## thermal ALD of CoSi2 on Si-terminated CoSi2(111) from Co(iPr-dad)2, then SiHCl3, then H2, doses: 10 Pa for 2 s then 100 Pa for 10 s then 100 Pa for 10 s, with 5 s purges, iPr-dad: 1,4-diisopropyl-1,4-diazabutadiene
a mean-field microkinetic model on rev-vdW-DF2 (worse than guessing on published processes) results
remark: this model missed its lab check; growth from the precursor alone may be false; the model has no sink for the precursor's carbon, so any that stays limits growth; some by-products' volatility is assumed; no growth of CoSi2, with solid C favoured; that may be false, as this functional puts deposition too far uphill; not yet steady
net number of Co atoms deposited per unit area per cycle at 100 °C: 0.00 atoms/nm²
net number of Si atoms deposited per unit area per cycle at 100 °C: 0.00 atoms/nm²